DFT results

formula, symmetry, case, method, calculated electronic band gap [eV]
BeLiSi2P, "P3m1, trigonal", start: HSE06, GW (G₀W₀@HSE06), 1.6
PdPtI8, Pmmm, -, hybrid DFT (HSE06), 0.0
sodium lithium aluminum fluoride Na2LiAlF6, "Fm-3m, cubic", -, hybrid DFT (HSE06), 9.2
VK3Te2S2, "Fmm2, orthorhombic", -, r2SCAN+rVV10, 1.0
CaSrNF, "F-43m, cubic", -, DFT (r2SCAN), 1.9
strontium copper oxide SrCu2O4, "Cmmm, orthorhombic", -, DFT (r2SCAN), 0.8
La3Th intermetallic, "Pm-3m, cubic", -, DFT (r2SCAN), 0.0
mercury gallium selenide HgGa2Se2, "P-6m2, hexagonal", -, hybrid DFT (HSE06), 1.9
rubidium silver phosphide Rb3Ag3P2, "R-3m, rhombohedral", -, DFT (r2SCAN), 1.7
B3AsSe6, "R-3, rhombohedral", -, hybrid DFT (HSE06), 3.3
SrPtTl2 intermetallic, "Cmcm, orthorhombic", -, DFT (r2SCAN), 0.0
ZrCu2Br3Cl3, "R3, rhombohedral", -, hybrid DFT (HSE06), 2.5